Computed values

r²SCAN run on orthorhombic V3C2 (Cmcm) finished: plasma frequency ω_p = 3.78 eV, root mean square (RMS) electron velocity on the Fermi surface = 3.46 ×10⁵ m/s, figure of merit ρ_0λ = 13.0 ×10⁻¹⁶ Ω m², lowest Drude plasma frequency = 3.27 eV, maximum plasma energy ħω_p = 4.49 eV, product of resistivity and electron mean free path along the most favourable axis = 10.1 ×10⁻¹⁶ Ω m²
r²SCAN shifted to the HSE06 gap run on monoclinic Ba3BiRuIrO9 (Cc) finished: calculated energy difference ΔE (absorption onset minus band gap) = 0.00 eV, threshold energy for direct absorption of 10 per micrometer = 1.68 eV, α at 589 nm (direct transitions only) = 11 per μm, ideal solar cell efficiency η (thickness L = 0.5 μm, direct absorption) = 31.6 %
r²SCAN+U+rVV10 run on monoclinic CsMgTiBr6 (C2) finished: Cs 5p electron count per atom (filled states) = 6.0, barycentre of the filled part of the Cs 5p band referenced to the valence band edge E_v = -7.64 eV, Ti 3d electron count per atom (filled states) = 2.4, barycentre of the filled part of the Ti 3d band referenced to the valence band edge E_v = -2.05 eV, Br 4p electron count per atom (filled states) = 5.6, barycentre of the filled part of the Br 4p band referenced to the valence band edge E_v = -2.38 eV
r²SCAN+rVV10 run on triclinic C32H22Cl2N2O4Pd (P-1) finished: m_e* (DOS) = 5.6 mₑ, conduction band effective density of states N_c at 300 K = 3.3e+20 per cm³, ΔE to next CB = 0.10 eV, effective hole mass = 13 mₑ, density of states effective mass of holes = 10 mₑ, N_v at 300 K = 8.4e+20 per cm³
r²SCAN+rVV10 run on orthorhombic RbTl2IrBr6 (Pmmn) finished: average volume per atom = 36 A^3/atom
r²SCAN run on BaSi6 (Im-3m) finished: Si–Si nearest-neighbor distance = 2.38 Å, Ba–Si nearest-neighbor distance = 3.77 Å
r²SCAN+U+rVV10 run on tetragonal Cs4Mn3Cl10 (I4/mmm) finished: calculated minimum direct band gap = 4.74 eV
r²SCAN run on orthorhombic Sc5Pt2Au (Pbam) finished: CIE L* = 73, a* value = 2, yellowness (b*) = 10, colour coordinate C* (CIELAB) = 11